- Zr(NEtMe)4 adsorbed on Si(100)-(2×1), with one F on each dimer atom, coverage 0.42 per nm², intact: r2SCAN+rVV10 (remark: partly dissociated, with a bond stretched by over 18%; at best metastable, as a reacted form is lower in r2SCAN+rVV10) shortest bond from adsorbate Zr to surface F 2.31 Å, shortest bond from adsorbate N to surface Si 1.84 Å, largest change in Zr-N bond length on adsorption 0.401 Å, largest change in C-N bond length on adsorption 0.037 Å, largest change in C-H bond length on adsorption -0.014 Å
- an isolated pair of neutral Ar and Co atoms, lowest electronic state found, relative to the separate atoms: scalar-relativistic r2SCAN (remark: not checked against measurements; r2SCAN's free Co atom has a configuration that isn't the lowest in CCSD(T)) interaction energy (2.4 Å apart) 0.126 eV, interaction energy (2.6 Å apart) 0.046 eV, interaction energy (2.8 Å apart) 0.012 eV
- gaseous GaCl2(NEt2), name: dichloro(diethylamido)gallium: binary-encounter-Bethe (BEB) theory on Hartree-Fock orbitals with an ωB97M-V threshold (remark: not checked against measurements) electron-impact ionization rate coefficient (Maxwellian electrons, kT = 2 eV) 4.1e-16 m³/s, electron-impact ionization rate coefficient (Maxwellian electrons, kT = 3 eV) 3.5e-15 m³/s, electron-impact ionization rate coefficient (Maxwellian electrons, kT = 5 eV) 2.4e-14 m³/s, electron-impact ionization rate coefficient (Maxwellian electrons, kT = 10 eV) 1.4e-13 m³/s
- a Si dangling bond (backed by three O) near the interface of SiO2 on Si0.75Ge0.25(001) strained to Si, 3.6 Å into the amorphous SiO2 from interface 2, total charge 0, reaction: Si• + H2 → Si-H + H: LC-ωPBE + transition-state theory with a kT/h prefactor (remark: one path at one site in one model; the products have a lower arrangement; the same calculation in HSE06 missed its lab check) log10 of the zero-point-corrected reverse rate per second (at 125 °C) 10.3, log10 of the zero-point-corrected reverse rate per second (at 400 °C) 11.6
- low-density a-InGaZnO₄ (ρ = 5.24 g/cm³), O atom (bonded to 3 In and 1 Zn at 2.08 to 2.27 Å), defect-free, melt-quenched sample 6: LAK on r2SCAN geometries (remark: such values missed their lab check; a learned potential made the glass) quadrupole coupling C_Q of ¹⁷O -2.15 MHz
- gas-phase dissociative ionization e⁻ + GeH3(iPr) → GeH3 + iPr⁺ + 2 e⁻: CCSD(T)//ωB97X-D3(BJ) (remark: not checked against measurements) thermochemical threshold energy at 0 K 10.49 eV
- C₂H₂* dissociation to 2 CH* on Rh(111) pre-covered with 4.0 C atoms/nm², surface cell area 1.01 nm²: harmonic transition-state theory on rev-vdW-DF2 (remark: this method missed its lab check on clean surfaces' barriers; the barrier may be far too high, as the top wasn't joined to the reactant; any barrier to entering the layer is left out; no saddle, as the path falls straight to the products) log10 of the reaction probability per collision from the gas (300 °C, if the layer doesn't block it) 0.0
- amorphous indium zinc oxide with an atomic In:Zn ratio of 1:2, interstitial H (charge +1): DFT (r2SCAN) (remark: not checked against measurements; a learned potential made the glass; without the cell's charged background, about 0.2 eV higher per unit of positive charge; with the core hole its sign may differ; some sites aren't minima in HSE06; some sites include a lasting rearrangement of the glass) initial-state O 1s binding-energy shift (averaged over the O other than a hydroxyl's within 4 Å of the defect, relative to the same atoms without it, mean over 8 sites) 0.11 eV, initial-state O 1s binding-energy shift (averaged over the O other than a hydroxyl's within 4 Å of the defect, relative to the same atoms without it, lowest of 8 sites) -0.02 eV, initial-state O 1s binding-energy shift (averaged over the O other than a hydroxyl's within 4 Å of the defect, relative to the same atoms without it, highest of 8 sites) 0.16 eV
- β-Si3N4 in P63/m, Ge on N's site, on the N site with 3 Si neighbours at a mean 1.73 Å, net spin 1 μB at charge +2 and 0 μB at charge +1: hybrid DFT (HSE06) (remark: one charge is never the lowest (negative U)) transition level above valence band (+2/+1) 0.28 eV, transition level below conduction band (+2/+1) 5.49 eV
- the aqueous conversion of [Zn(C2H4NO2)2(H2O)2] (octahedral, singlet, ligand bound by 2 amine N and 2 carboxyl O) to [Zn(C2H4NO2)2] (tetrahedral, singlet, ligand bound by 2 amine N and 2 carboxyl O), balanced by liquid water; ligand, in any protonation state: glycinate: r2SCAN-D4/SMD//B3LYP-D4 with no outer waters (remark: not checked against measurements) standard Gibbs energy change at 25 °C 0.0 kJ/mol
- isolated C⁰–Os⁰ atom pair, lowest state found, impact parameter b = 0, vs. E_cm: scalar-relativistic ωB97M-V (remark: not checked against measurements; lacks spin-orbit coupling, which matters here) distance of closest approach (at 1 eV) 1.285 Å, distance of closest approach (at 3 eV) 1.251 Å, distance of closest approach (at 10 eV) 1.165 Å, distance of closest approach (at 30 eV) 1.029 Å, distance of closest approach (at 100 eV) 0.836 Å
- interstitial O in amorphous In-Ga-Zn-O with an In:Ga:Zn atomic ratio of 1:3:6, at a site where it rests at charge 0 as a peroxide ion, with O bonded to Ga at 1.94 Å, Ga at 1.97 Å, Zn at 2.35 Å, and O bonded to Zn at 2.06 Å, Zn at 2.32 Å, Zn at 2.49 Å: HSE06 (relaxed in HSE06) (remark: a learned potential made the glass; not checked against measurements, and a related check on crystals missed; one site in one model; a lower form of another sort isn't counted) transition level below conduction band (0/-1) 1.04 eV, transition level below conduction band (-1/-2) 1.87 eV, transition level above valence band (0/-1) 1.36 eV, transition level above valence band (-1/-2) 0.53 eV